DFT results

FeRuGa (space group Pm) by HSE06 (remark: doubtful: it includes the strain energy of another functional's geometry) -> ΔE_mix vs. Cmcm Fe2Ga and Cmcm Ru2Ga -150.3 meV per atom